Simulation summary

Within HSE06@PBE, calcite-type zinc carbonate is found to have a theoretical energy gap of 5.85 eV.
Within PBEsol+SOC, monoclinic PtCu₃ in C2/m ((100) biaxial strain, ε_∥ = -2.25%, ε_⊥ = 0) is found to have a theoretical energy gap of 0.00 eV. Measurements on unstrained PtCu3 (disordered fcc (A1), Fm-3m) find a band gap of 0 eV (metallic, no gap).
SnSb2Te4 in I-4m2 (-3% uniaxial strain along [001]) was studied in LDA, where its theoretical energy gap equals 0.00 eV.
orthorhombic SbSI (antimony sulfoiodide) in Pnma (+1.5% [010]/[100] shear strain) was studied in LDA, where its theoretical energy gap equals 1.41 eV. Experimentally, unstrained SbSI (paraelectric, Pnma) has an optical gap of 1.95 eV (300 K, optical absorption edge).